Relaxed structures from a DFT study of one triplet O2 molecule in amorphous Hf2Si2O5N2

They can include metastable forms, forms that only their symmetry keeps from distorting, and reference structures, such as a clean host or a free molecule. Many lattices were held, and may come from another functional. Learned potentials proposed many of the starting structures, and made any amorphous part.

A cell of the film with one added O2 (20 Hf, 20 N, 52 O and 20 Si atoms, net moment 2 μB), relaxed in r2SCAN+rVV10:
112
Lattice="10.8604 -0.0117 -0.0561 -0.0153 11.3344 -0.1012 -0.0542 -0.1021 10.9051" pbc="T T T"
Hf 2.624 6.976 -0.032
Hf 5.586 2.892 0.115
O 7.473 9.768 0.133
Si 5.946 10.591 0.128
O 3.464 3.312 0.243
N 9.379 4.723 0.198
Hf 9.408 10.946 0.443
O 7.524 6.917 0.518
O 1.002 5.895 0.66
Hf 10.492 3.134 0.845
Si 0.039 7.205 0.992
Hf 5.55 5.989 1.095
Si 8.581 5.764 1.211
O 9.948 1.233 1.463
O 7.115 2.586 1.533
O 1.223 8.26 1.453
O 1.383 2.446 1.73
N 5.71 10.423 1.795
O 4.377 1.332 1.895
O 3.581 6.493 1.879
N 5.084 4.135 2.037
N 9.689 6.812 2.048
O 9.135 9.839 2.096
O 7.48 5.102 2.249
Hf 7.202 9.171 2.244
Hf 3.259 2.98 2.267
Si 6.608 3.685 2.59
O 3.18 10.238 2.589
Si 4.453 11.233 2.57
O 10.235 3.621 2.802
O 6.141 7.432 2.792
O 0.587 10.736 3.134
Hf 1.735 9.054 3.244
Hf 0.607 1.377 3.335
O 2.651 4.506 3.42
Si 3.121 6.023 3.404
Si 9.793 7.181 3.707
O 2.621 1.537 3.873
O 1.957 7.043 3.902
O 7.316 10.29 3.903
O 8.251 7.872 3.963
Hf 9.506 10.232 4.116
O 6.559 3.443 4.195
N 10.742 8.485 4.249
O 4.78 0.254 4.309
Si 10.297 4.184 4.325
Si 6.779 7.174 4.289
N 9.896 0.916 4.503
O 4.34 6.34 4.473
N 10.274 5.838 4.608
O 0.747 3.273 4.924
O 7.219 5.767 4.861
O 3.435 8.831 5.079
N 9.007 3.537 5.241
Si 3.528 1.074 5.265
Si 7.441 4.237 5.339
O 5.942 8.063 5.39
Si 8.982 1.845 5.516
O 7.418 1.419 5.564
Si 4.371 7.536 5.604
Hf 6.465 11.092 5.693
O 2.484 11.217 5.715
O 3.282 2.703 5.896
Hf 0.809 6.938 5.884
O 8.557 10.254 5.971
Si 1.847 3.575 6.137
N 2.033 5.262 6.292
O 9.128 7.759 6.363
Si 2.752 9.713 6.39
O 4.828 1.054 6.488
N 1.421 8.725 6.776
N 6.939 4.079 6.931
O 8.179 7.171 6.877
O 9.592 1.507 7.097
N 3.998 7.014 7.158
Hf 5.263 2.888 7.368
N 4.019 9.876 7.487
N 1.26 2.918 7.609
Si 3.053 5.693 7.608
O 0.048 6.684 7.842
Hf 8.942 10.796 7.784
N 6.906 0.049 7.893
O 3.981 4.339 7.878
Si 10.6 2.452 8.052
O 0.244 10.678 8.111
O 9.579 3.729 8.346
Si 7.873 4.072 8.382
Hf 0.457 8.555 8.647
O 6.477 8.107 8.659
O 9.181 9.044 8.666
Hf 4.552 8.295 8.835
Hf 4.293 0.045 8.944
O 8.213 5.614 8.891
O 4.351 2.194 9.01
N 7.004 2.751 9.092
N 2.256 5.572 9.188
Si 7.141 1.055 9.26
O 10.793 1.527 9.414
Hf 2.583 3.448 9.354
Si 0.837 0.163 9.499
O 2.384 0.523 9.491
Hf 10.694 5.383 9.532
Hf 8.068 7.514 9.543
O 2.234 8.348 9.599
O 8.597 0.458 9.806
N 4.647 9.87 10.123
O 0.774 3.658 10.258
N 10.226 7.363 10.287
N 5.997 0.715 10.453
O 5.871 4.68 10.51
O 4.529 6.987 10.521
O 0.273 10.52 10.597

A cell of the film with one added O2 (20 Hf, 20 N, 52 O and 20 Si atoms, net moment 2 μB), relaxed in r2SCAN+rVV10:
112
Lattice="10.8604 -0.0117 -0.0561 -0.0153 11.3344 -0.1012 -0.0542 -0.1021 10.9051" pbc="T T T"
Hf 2.62 6.977 -0.032
Hf 5.582 2.916 0.11
O 7.518 9.815 0.113
Si 5.972 10.617 0.107
N 9.351 4.79 0.194
O 3.431 3.251 0.257
Hf 9.454 10.943 0.393
O 7.52 6.97 0.535
O 2.574 10.717 0.528
O 0.984 5.911 0.675
O 2.03 0.435 0.934
Hf 10.466 3.215 0.918
Si 0.038 7.232 1.017
Hf 5.555 6.006 1.111
Si 8.576 5.818 1.24
O 10.071 1.223 1.411
O 7.154 2.624 1.524
O 1.231 8.277 1.487
N 5.705 10.395 1.763
O 1.324 2.695 1.913
O 3.593 6.478 1.896
O 4.417 1.323 1.992
N 5.094 4.128 2.012
N 9.685 6.859 2.093
O 9.167 9.873 2.084
Hf 7.23 9.177 2.222
Hf 3.28 2.977 2.304
O 7.456 5.151 2.252
Si 6.623 3.708 2.584
Si 4.512 11.209 2.634
O 10.054 3.74 2.817
O 6.206 7.458 2.844
O 3.27 10.176 2.77
O 0.612 10.704 3.169
Hf 0.608 1.345 3.338
Hf 1.763 9.02 3.314
Si 3.16 6.013 3.435
O 2.771 4.48 3.519
Si 9.807 7.194 3.771
O 2.612 1.498 3.894
O 1.951 6.995 3.898
O 7.301 10.298 3.869
O 8.304 7.935 4.068
Hf 9.499 10.212 4.128
O 6.563 3.502 4.193
N 10.768 8.486 4.337
O 4.817 0.256 4.365
Si 10.251 4.207 4.355
Si 6.831 7.23 4.355
N 9.878 0.913 4.49
O 4.385 6.36 4.483
N 10.255 5.854 4.678
O 0.729 3.295 4.884
O 7.271 5.825 4.943
O 3.416 8.777 5.073
Si 3.515 1.063 5.293
N 8.986 3.532 5.282
Si 7.435 4.269 5.359
O 5.959 8.105 5.437
O 7.382 1.387 5.547
Si 8.94 1.834 5.506
Si 4.399 7.533 5.632
Hf 6.426 11.049 5.7
O 2.5 11.183 5.741
O 3.267 2.697 5.895
Hf 0.825 6.945 5.919
O 8.479 10.213 5.955
Si 1.834 3.588 6.107
N 2.035 5.267 6.294
Si 2.809 9.681 6.399
O 4.795 1.05 6.537
N 1.507 8.69 6.846
N 6.906 4.077 6.937
O 9.541 1.502 7.083
N 4.027 6.972 7.171
Hf 5.241 2.894 7.39
N 4.181 9.814 7.374
N 1.232 2.947 7.579
Si 3.045 5.683 7.618
O -0.037 6.724 7.815
Hf 8.875 10.747 7.761
N 6.845 0.072 7.923
O 3.948 4.321 7.907
O 0.135 10.65 7.888
Si 10.577 2.448 8.007
O 9.561 3.712 8.36
Si 7.867 4.086 8.366
O 9.14 8.953 8.528
O 6.51 8.03 8.579
Hf 0.436 8.567 8.646
Hf 4.41 0.024 8.808
O 8.249 5.647 8.805
Hf 4.603 8.26 8.813
O 4.326 2.178 9.027
O 2.392 0.324 9.131
N 6.997 2.783 9.108
Si 0.826 0.1 9.246
N 2.228 5.568 9.194
Si 7.154 1.09 9.276
O 0.001 1.497 9.374
Hf 2.538 3.442 9.364
Hf 10.657 5.394 9.536
Hf 8.08 7.502 9.53
O 2.236 8.341 9.609
O 8.621 0.479 9.781
N 4.738 9.876 10.034
O 0.727 3.651 10.276
N 10.22 7.393 10.307
O 0.184 10.398 10.304
N 6.023 0.752 10.478
O 5.849 4.715 10.505
O 4.531 7.015 10.542

A cell of the film with one added O2 (20 Hf, 20 N, 52 O and 20 Si atoms, net moment 2 μB), relaxed in r2SCAN+rVV10:
112
Lattice="10.8604 -0.0117 -0.0561 -0.0153 11.3344 -0.1012 -0.0542 -0.1021 10.9051" pbc="T T T"
Hf 2.608 7.014 -0.05
Hf 5.591 2.964 0.062
O 7.47 9.773 0.136
Si 5.935 10.58 0.119
O 3.461 3.3 0.241
N 9.373 4.773 0.193
O 7.522 6.965 0.511
Hf 9.392 10.972 0.522
O 0.995 5.919 0.655
Hf 10.515 3.192 0.878
Si 0.033 7.23 0.99
Hf 5.542 6.05 1.072
Si 8.586 5.819 1.215
O 7.181 2.86 1.364
O 10.106 1.25 1.482
O 1.22 8.28 1.45
O 1.403 2.536 1.788
N 5.626 10.315 1.774
O 7.66 0.535 1.895
O 3.586 6.534 1.87
O 4.452 1.341 1.958
N 5.081 4.198 2.01
N 9.694 6.847 2.068
O 9.172 9.761 2.126
Hf 7.203 9.144 2.245
Hf 3.296 2.984 2.279
O 7.486 5.218 2.283
Si 6.623 3.802 2.543
O 3.134 10.271 2.582
Si 4.443 11.212 2.584
O 10.188 3.665 2.816
O 6.186 7.438 2.853
O 7.715 1.143 2.971
O 0.577 10.714 3.176
Hf 0.611 1.36 3.337
Hf 1.739 9.045 3.255
O 2.69 4.51 3.427
Si 3.138 6.031 3.391
Si 9.807 7.167 3.745
O 2.637 1.527 3.874
O 1.957 7.031 3.885
O 7.272 10.208 3.929
O 6.606 3.481 4.136
O 8.301 7.881 4.07
Hf 9.508 10.174 4.155
O 4.778 0.203 4.327
N 10.763 8.462 4.309
Si 10.292 4.178 4.352
Si 6.823 7.197 4.361
N 9.901 0.888 4.528
O 4.35 6.351 4.465
N 10.273 5.828 4.646
O 0.75 3.257 4.914
O 7.248 5.793 4.958
O 3.43 8.83 5.053
Si 3.529 1.061 5.266
N 9.012 3.511 5.267
Si 7.453 4.234 5.338
O 5.945 8.073 5.437
Si 8.974 1.818 5.544
O 7.412 1.381 5.59
Si 4.371 7.541 5.596
Hf 6.444 11.047 5.726
O 2.478 11.219 5.726
O 3.284 2.697 5.903
Hf 0.829 6.94 5.885
O 8.531 10.219 5.986
Si 1.842 3.564 6.138
N 2.027 5.247 6.288
Si 2.769 9.712 6.381
O 4.825 1.051 6.487
N 1.446 8.729 6.785
N 6.924 4.033 6.917
O 9.587 1.482 7.119
N 3.971 7.016 7.142
Hf 5.234 2.887 7.358
N 4.076 9.876 7.434
N 1.255 2.909 7.612
Si 3.038 5.694 7.601
O -0.032 6.714 7.779
Hf 8.91 10.762 7.801
N 6.883 0.039 7.929
O 3.969 4.347 7.887
Si 10.599 2.434 8.065
O 0.198 10.664 8.122
O 9.572 3.708 8.356
Si 7.87 4.064 8.358
O 9.155 8.944 8.518
O 6.498 8.054 8.559
Hf 0.438 8.554 8.615
O 8.232 5.634 8.793
Hf 4.588 8.287 8.791
Hf 4.299 0.042 8.919
O 4.325 2.192 8.999
N 6.997 2.757 9.104
N 2.23 5.594 9.175
Si 7.138 1.055 9.291
Hf 2.566 3.468 9.359
Si 0.818 0.135 9.511
O 2.376 0.445 9.476
O -0.048 1.533 9.483
Hf 10.665 5.4 9.515
Hf 8.069 7.501 9.505
O 2.215 8.374 9.585
O 8.597 0.445 9.833
N 4.672 9.861 10.074
O 0.761 3.682 10.258
N 10.215 7.38 10.279
N 5.981 0.731 10.483
O 5.829 4.762 10.458
O 4.515 7.039 10.508
O 0.223 10.502 10.6

A cell of the film with one added O2 (20 Hf, 20 N, 52 O and 20 Si atoms, net moment 2 μB), relaxed in r2SCAN+rVV10:
112
Lattice="11.4538 0.45 -0.1206 0.4542 11.0337 -0.2322 -0.1188 -0.2239 11.1051" pbc="T T T"
O 1.947 6.809 -0.154
O 10.378 7.394 -0.236
O 4.336 9.929 -0.203
N 7.45 10.052 -0.133
Hf 5.359 0.275 -0.046
Si 10.396 0.793 -0.008
N 7.73 6.607 -0.019
N 4.574 7.008 0.191
Si 7.66 4.918 0.461
Hf 3.098 8.383 0.651
O 9.497 1.875 0.822
Hf 10.856 3.919 0.812
Si 6.158 6.849 0.8
Hf 2.294 0.936 0.852
O 0.683 8.609 0.998
O 0.25 0.209 1.086
O 4.208 1.371 1.289
O 2.976 4.312 1.327
O 8.847 4.322 1.405
N 6.298 5.239 1.448
O 11.585 5.562 1.395
Si 7.331 9.493 1.464
Hf 11.25 7.446 1.829
O 6.541 8.111 1.763
N 2.777 10.255 1.842
O 6.239 10.655 1.872
O 6.67 2.593 2.126
O 8.755 9.523 2.177
O 1.788 2.23 2.572
Hf 0.761 9.983 2.579
Hf 8.622 2.324 2.654
Si 2.814 3.568 2.732
O 1.653 7.048 2.746
O 10.553 3.519 2.945
O 4.138 8.427 2.996
Hf 5.503 1.241 3.198
Hf 6.048 4.323 3.221
O 4.309 3.098 3.262
O 10.962 9.095 3.269
Si 3.575 9.975 3.289
N 10.465 0.866 3.579
O 7.628 0.846 3.702
O 10.848 6.49 3.818
O 5.016 5.912 3.863
Hf 9.376 10.283 3.945
N 8.021 3.859 4.065
N 2.125 4.402 4.069
Hf 0.264 1.912 4.165
N 4.097 0.104 4.293
Si 4.505 7.387 4.276
Hf 9.774 4.877 4.396
N 2.159 9.99 4.382
Hf 1.403 6.325 4.521
O 8.169 8.977 4.797
O 5.964 2.652 5.138
O 5.673 8.137 5.058
N 3.079 7.405 5.2
O 1.968 2.203 5.592
N 10.648 3.358 5.558
Si 2.435 3.819 5.617
Si 2.293 8.827 5.702
Si 6.971 8.679 5.816
Hf 2.984 0.4 5.944
O 0.817 8.044 5.977
O 10.315 10.221 5.972
Hf 7.915 3.071 6.139
O 8.703 5.322 6.089
O 3.906 3.899 6.27
O 8.036 1.133 6.527
Si 5.082 2.843 6.512
O 1.634 5.004 6.46
O 6.535 10.054 6.519
O 9.998 7.535 6.672
Si 10.904 8.866 6.714
O 4.437 1.396 6.941
O 7.401 7.505 6.873
N 2.91 9.832 6.915
Si 8.722 6.602 7.129
Si 10.822 3.462 7.256
N 6.302 3.111 7.654
O 11.197 4.927 7.792
Hf 6.295 0.539 7.936
Hf 9.553 0.533 7.873
N 9.266 3.066 7.87
O 4.379 6.602 7.899
O 0.558 2.045 8.005
Si 1.163 5.227 8.083
O 11.098 9.535 8.187
O 4.709 7.717 8.292
O 0.806 6.748 8.415
N 8.785 5.87 8.659
N 8.467 10.96 8.679
O 5.385 10.533 8.83
Hf 3.436 9.949 8.928
Si 8.885 4.189 9.132
O 2.214 4.577 9.076
O 8.729 8.342 9.265
Si 6.041 3.242 9.408
N 10.722 1.061 9.559
Si 0.737 1.454 9.56
N 2.202 0.638 9.805
O 5.853 1.651 9.823
O 4.775 4.092 9.871
Si 8.604 9.825 9.911
Si 8.823 6.908 10.037
Hf 0.347 7.877 10.002
O 2.084 8.871 9.965
N 7.498 3.796 10.08
O 10.096 4.247 10.19
O 10.056 10.098 10.704
Hf 3.261 5.096 10.766
O 0.838 2.323 11

A cell of the film with one added O2 (20 Hf, 20 N, 52 O and 20 Si atoms, net moment 2 μB), relaxed in r2SCAN+rVV10:
112
Lattice="11.4538 0.45 -0.1206 0.4542 11.0337 -0.2322 -0.1188 -0.2239 11.1051" pbc="T T T"
O 10.362 7.386 -0.22
O 4.321 9.921 -0.192
N 7.697 6.565 -0.076
O 1.928 6.807 -0.149
N 7.45 10.1 -0.132
Hf 5.331 0.284 -0.041
Si 10.397 0.788 -0.007
N 4.541 7.005 0.157
Si 7.623 4.858 0.442
Hf 3.056 8.384 0.677
O 9.498 1.865 0.822
Hf 10.836 3.926 0.819
Si 6.102 6.853 0.773
Hf 2.272 0.948 0.876
O 0.656 8.599 1.022
O 0.245 0.199 1.092
O 4.187 1.387 1.287
O 2.978 4.313 1.329
O 8.801 4.258 1.37
N 6.281 5.255 1.422
O 11.585 5.557 1.416
Si 7.317 9.537 1.459
O 6.543 8.128 1.673
Hf 11.222 7.43 1.897
N 2.763 10.259 1.854
O 6.197 10.664 1.868
O 6.656 2.614 2.111
O 9.015 6.925 2.178
O 8.711 9.615 2.212
O 1.785 2.242 2.579
Hf 0.75 9.982 2.602
Hf 8.611 2.334 2.654
Si 2.826 3.568 2.736
O 1.689 7.09 2.761
O 10.523 3.562 2.949
O 4.15 8.437 2.983
Hf 5.5 1.253 3.208
Hf 6.066 4.329 3.24
O 8.412 6.417 3.209
O 4.329 3.108 3.255
O 10.933 9.113 3.291
Si 3.572 9.979 3.295
N 10.463 0.889 3.581
O 7.601 0.874 3.707
O 5.001 5.913 3.834
O 11.004 6.474 3.943
Hf 9.38 10.334 3.975
N 8.007 3.824 4.079
N 2.161 4.39 4.081
Hf 0.232 1.956 4.177
N 4.087 0.118 4.294
Si 4.541 7.402 4.264
Hf 9.734 4.969 4.38
N 2.168 9.976 4.399
Hf 1.503 6.325 4.527
O 5.778 8.127 4.947
O 8.228 9.03 4.875
O 5.957 2.642 5.126
N 3.16 7.433 5.246
O 1.947 2.202 5.606
N 10.6 3.361 5.561
Si 2.437 3.809 5.633
Si 2.322 8.825 5.73
Si 6.985 8.694 5.819
Hf 2.965 0.402 5.945
O 0.856 8.026 6.004
O 10.382 10.237 5.982
Hf 7.936 3.051 6.118
O 8.677 5.335 6.096
O 3.909 3.887 6.282
O 8.053 1.109 6.502
Si 5.083 2.827 6.502
O 1.644 4.996 6.476
O 6.478 10.051 6.509
O 9.988 7.551 6.683
Si 10.932 8.86 6.72
O 4.429 1.386 6.938
O 7.383 7.526 6.894
N 2.913 9.845 6.943
Si 8.706 6.621 7.121
Si 10.805 3.469 7.247
N 6.302 3.086 7.641
O 11.164 4.943 7.779
Hf 6.277 0.524 7.934
Hf 9.56 0.525 7.868
N 9.256 3.063 7.877
O 0.549 2.072 8.017
Si 1.138 5.228 8.082
O 11.094 9.524 8.203
O 0.787 6.746 8.435
N 8.762 5.879 8.659
N 8.46 10.953 8.66
O 5.366 10.518 8.835
Hf 3.402 9.979 8.956
Si 8.872 4.186 9.123
O 2.173 4.563 9.084
O 8.706 8.348 9.282
Si 6.005 3.231 9.377
N 10.723 1.059 9.559
Si 0.724 1.473 9.566
N 2.197 0.669 9.823
O 5.827 1.647 9.814
O 4.751 4.091 9.854
Si 8.599 9.842 9.91
N 7.462 3.799 10.047
Si 8.854 6.914 10.023
Hf 0.331 7.88 10.026
O 2.056 8.892 9.996
O 10.062 4.271 10.2
O 10.056 10.094 10.696
Hf 3.223 5.086 10.754
O 0.811 2.337 11.009

A cell of the film with one added O2 (20 Hf, 20 N, 52 O and 20 Si atoms, net moment 2 μB), relaxed in r2SCAN+rVV10:
112
Lattice="11.4538 0.45 -0.1206 0.4542 11.0337 -0.2322 -0.1188 -0.2239 11.1051" pbc="T T T"
N 7.47 10.12 -0.159
N 7.747 6.516 -0.065
O 1.875 6.927 -0.084
Si 10.323 0.772 0.015
O 0.848 2.534 -0.012
N 4.481 6.922 0.237
Si 7.66 4.821 0.552
Hf 3.123 8.485 0.579
O 9.191 1.573 0.829
Si 6.053 6.774 0.808
Hf 2.213 1.029 0.928
Hf 10.93 4.163 0.915
O 1 4.925 0.878
O 0.728 8.682 0.949
O 0.165 0.254 1.136
O 4.177 1.344 1.29
O 8.814 4.119 1.416
Si 7.342 9.5 1.407
O 3.333 4.228 1.524
N 6.359 5.258 1.54
Hf 0.312 6.688 1.488
O 6.611 8.063 1.615
N 2.775 10.277 1.818
O 6.17 10.575 1.824
O 6.599 2.595 2.161
O 8.725 9.545 2.169
O 10.512 5.856 2.33
Hf 8.597 2.227 2.636
Hf 0.719 9.945 2.593
O 1.796 2.251 2.668
O 1.732 6.992 2.841
O 10.582 3.364 2.877
Si 2.878 3.525 2.882
O 4.129 8.434 2.985
Hf 5.503 1.156 3.162
Hf 6.01 4.261 3.32
O 10.998 9.095 3.333
Si 3.56 9.984 3.274
O 4.302 2.956 3.49
N 10.394 0.825 3.608
O 7.541 0.804 3.712
O 4.988 5.917 3.902
Hf 9.391 10.236 3.926
N 8.012 3.848 4.032
Hf 9.731 4.9 4.087
N 4.571 11.099 4.055
N 2.157 4.439 4.153
Hf 0.203 1.838 4.255
Si 4.532 7.421 4.277
O 9.897 7.051 4.401
N 2.149 10.04 4.372
Hf 1.553 6.396 4.651
O 8.178 9.011 4.872
O 10.97 6.415 4.952
O 5.716 8.197 4.988
O 6.014 2.954 5.241
N 3.141 7.508 5.279
N 10.559 3.346 5.544
O 1.946 2.222 5.656
Si 2.402 3.837 5.708
Si 2.292 8.93 5.73
Hf 3.047 0.466 5.926
Si 6.954 8.718 5.851
O 0.833 8.133 6.033
O 10.293 10.3 5.976
Hf 7.945 3.225 6.137
O 8.679 5.342 6.051
O 3.849 3.955 6.401
O 1.627 5.048 6.54
O 7.963 1.249 6.566
Si 5.097 2.982 6.589
O 6.498 10.086 6.556
Si 10.88 8.953 6.724
O 4.507 1.47 6.879
O 7.331 7.501 6.881
O 9.908 7.679 6.858
N 2.922 9.945 6.915
Si 8.672 6.612 7.095
Si 10.779 3.518 7.241
N 6.275 3.217 7.753
O 11.122 4.993 7.783
Hf 6.312 0.619 7.922
Hf 9.525 0.64 7.852
N 9.253 3.095 7.918
O 0.5 2.113 8.06
Si 1.087 5.283 8.139
O 11.135 9.676 8.162
O 0.757 6.814 8.455
N 8.706 5.857 8.643
N 8.47 10.975 8.648
O 5.35 10.629 8.808
Hf 3.412 10.08 8.919
Si 8.841 4.189 9.174
O 2.082 4.597 9.166
O 8.684 8.336 9.278
Si 5.935 3.293 9.47
N 10.645 1.11 9.603
Si 0.654 1.503 9.617
N 2.14 0.71 9.877
O 5.85 1.686 9.856
Hf 0.299 8.083 9.939
O 2.116 8.885 9.874
Si 8.604 9.841 9.872
O 4.646 4.077 9.998
Si 8.886 6.896 9.979
N 7.418 3.849 10.122
O 10.007 4.303 10.287
O 10.11 10.016 10.61
O 10.335 7.117 10.736
O 4.277 9.637 10.813
Hf 3.05 5.02 10.914
Hf 5.229 0.076 11.043

A cell of the film with one added O2 (20 Hf, 20 N, 52 O and 20 Si atoms, net moment 2 μB), relaxed in r2SCAN+rVV10:
112
Lattice="11.4538 0.45 -0.1206 0.4542 11.0337 -0.2322 -0.1188 -0.2239 11.1051" pbc="T T T"
N 7.466 10.134 -0.15
Hf 5.345 0.314 -0.055
N 7.745 6.516 -0.066
O 1.877 6.928 -0.08
Si 10.32 0.771 0.015
O 0.842 2.535 -0.014
N 4.484 6.931 0.232
Si 7.653 4.82 0.545
Hf 3.123 8.49 0.584
O 9.187 1.571 0.829
Si 6.054 6.781 0.806
Hf 2.211 1.03 0.925
Hf 10.925 4.163 0.912
O 0.99 4.928 0.881
O 0.725 8.683 0.95
O 0.162 0.253 1.134
O 4.169 1.354 1.292
O 8.806 4.116 1.408
Si 7.336 9.511 1.415
O 3.328 4.238 1.519
N 6.353 5.261 1.535
Hf 0.305 6.689 1.49
O 6.611 8.069 1.616
N 2.771 10.282 1.822
O 6.166 10.586 1.836
O 6.594 2.595 2.157
O 8.72 9.552 2.176
O 10.497 5.862 2.328
Hf 8.593 2.233 2.632
Hf 0.716 9.947 2.594
O 1.788 2.257 2.661
O 1.723 6.995 2.844
O 10.572 3.37 2.875
Si 2.871 3.531 2.874
O 4.124 8.437 2.984
Hf 5.505 1.166 3.183
Hf 6.003 4.265 3.313
O 10.993 9.1 3.336
Si 3.555 9.989 3.278
O 4.295 2.965 3.484
N 10.394 0.83 3.607
O 7.543 0.813 3.718
O 4.981 5.919 3.898
Hf 9.391 10.244 3.931
N 8.001 3.857 4.031
N 2.147 4.441 4.148
Hf 9.722 4.907 4.089
N 4.564 11.104 4.062
Hf 0.198 1.845 4.25
Si 4.529 7.424 4.275
O 9.898 7.056 4.403
N 2.145 10.039 4.376
Hf 1.55 6.397 4.654
O 8.181 9.02 4.881
O 10.969 6.415 4.954
O 5.722 8.195 4.976
O 6.01 2.903 5.223
N 3.141 7.509 5.281
N 10.549 3.347 5.54
O 1.938 2.225 5.654
Si 2.401 3.838 5.701
Si 2.29 8.929 5.733
Hf 3.034 0.466 5.931
Si 6.951 8.719 5.851
O 8.675 5.345 6.049
O 0.832 8.132 6.036
O 10.3 10.304 5.978
Hf 7.941 3.219 6.132
O 3.857 3.952 6.374
O 1.634 5.047 6.541
O 7.962 1.245 6.567
Si 5.094 2.968 6.573
O 6.487 10.085 6.556
Si 10.879 8.954 6.725
O 4.493 1.467 6.891
O 7.326 7.504 6.881
O 9.904 7.682 6.859
N 2.918 9.944 6.92
Si 8.667 6.614 7.093
Si 10.774 3.519 7.237
N 6.272 3.223 7.736
O 11.121 4.994 7.777
Hf 6.308 0.615 7.922
Hf 9.522 0.64 7.854
N 9.247 3.098 7.914
O 0.492 2.111 8.056
Si 1.086 5.282 8.138
O 11.132 9.674 8.165
O 0.758 6.812 8.457
N 8.705 5.861 8.64
N 8.466 10.975 8.65
O 5.352 10.628 8.816
Hf 3.413 10.083 8.922
Si 8.838 4.193 9.169
O 2.077 4.595 9.168
O 8.665 8.339 9.284
Si 5.931 3.3 9.454
N 10.641 1.11 9.603
Si 0.649 1.504 9.615
O 5.843 1.695 9.845
N 2.138 0.713 9.873
Hf 0.3 8.084 9.94
O 2.117 8.888 9.878
Si 8.597 9.845 9.877
O 4.645 4.089 9.984
Si 8.883 6.899 9.978
N 7.411 3.854 10.112
O 10.003 4.305 10.283
O 10.106 10.015 10.61
O 10.332 7.12 10.732
O 4.272 9.652 10.824
Hf 3.053 5.027 10.909

A cell of the film with one added O2 (20 Hf, 20 N, 52 O and 20 Si atoms, net moment 2 μB), relaxed in r2SCAN+rVV10:
112
Lattice="11.4538 0.45 -0.1206 0.4542 11.0337 -0.2322 -0.1188 -0.2239 11.1051" pbc="T T T"
N 7.464 10.105 -0.175
N 7.749 6.516 -0.064
O 1.875 6.927 -0.079
Si 10.313 0.775 0.013
O 0.844 2.536 -0.013
N 4.481 6.916 0.24
Si 7.661 4.822 0.56
Hf 3.123 8.483 0.573
O 9.178 1.569 0.828
Si 6.052 6.771 0.813
Hf 2.205 1.034 0.927
Hf 10.929 4.167 0.916
O 1.005 4.924 0.882
O 0.719 8.683 0.948
O 0.156 0.259 1.134
O 4.175 1.339 1.278
O 8.815 4.116 1.42
Si 7.341 9.495 1.396
O 3.336 4.225 1.537
N 6.363 5.26 1.549
Hf 0.314 6.688 1.487
O 6.613 8.059 1.619
N 2.771 10.277 1.806
O 6.162 10.565 1.802
O 6.593 2.601 2.163
O 8.721 9.554 2.161
O 10.508 5.857 2.322
Hf 8.593 2.227 2.638
Hf 0.71 9.948 2.589
O 1.797 2.247 2.674
O 10.588 3.365 2.877
Si 2.88 3.521 2.893
O 1.719 6.993 2.851
O 4.12 8.431 2.978
Hf 5.492 1.147 3.134
Hf 6.008 4.26 3.329
O 10.988 9.105 3.332
Si 3.553 9.984 3.264
O 4.302 2.943 3.499
N 10.383 0.831 3.608
O 7.522 0.803 3.706
O 4.975 5.916 3.9
Hf 9.382 10.242 3.923
N 8.02 3.842 4.03
N 4.571 11.094 4.042
Hf 9.732 4.901 4.082
N 2.161 4.436 4.163
Hf 0.2 1.837 4.258
Si 4.527 7.423 4.273
O 9.892 7.054 4.391
N 2.143 10.046 4.363
Hf 1.553 6.394 4.661
O 10.966 6.422 4.944
O 8.177 9.014 4.873
O 5.718 8.195 4.976
O 6.011 3.046 5.263
N 3.138 7.517 5.279
N 10.563 3.354 5.546
O 1.945 2.219 5.661
Si 2.393 3.836 5.721
Si 2.285 8.939 5.722
Si 6.949 8.722 5.848
Hf 3.057 0.47 5.917
O 8.676 5.351 6.048
O 0.828 8.141 6.03
O 10.29 10.31 5.974
Hf 7.943 3.243 6.14
O 3.826 3.962 6.439
O 1.612 5.051 6.543
O 6.49 10.092 6.548
O 7.952 1.263 6.56
Si 5.093 3.011 6.607
Si 10.874 8.961 6.72
O 4.524 1.482 6.848
O 7.326 7.509 6.883
O 9.905 7.684 6.852
N 2.916 9.956 6.905
Si 8.668 6.619 7.094
Si 10.777 3.523 7.244
Hf 9.518 0.65 7.847
N 6.271 3.218 7.774
O 11.117 4.996 7.795
Hf 6.306 0.627 7.915
N 9.25 3.099 7.919
O 0.496 2.116 8.061
Si 1.082 5.287 8.146
O 11.132 9.681 8.158
O 0.752 6.817 8.458
N 8.7 5.858 8.64
N 8.465 10.975 8.638
O 5.332 10.642 8.791
Hf 3.398 10.08 8.911
Si 8.836 4.192 9.176
O 2.081 4.602 9.171
O 8.694 8.334 9.271
Si 5.934 3.287 9.486
N 10.636 1.116 9.602
Si 0.647 1.505 9.617
N 2.132 0.708 9.878
O 5.858 1.678 9.865
Hf 0.288 8.088 9.937
O 2.106 8.886 9.872
Si 8.601 9.839 9.86
O 4.641 4.063 10.016
Si 8.887 6.894 9.978
N 7.417 3.851 10.13
O 10.003 4.309 10.289
O 10.104 10.019 10.605
O 10.335 7.114 10.735
O 4.279 9.621 10.794
Hf 3.047 5.015 10.924
Hf 5.223 0.064 11.029
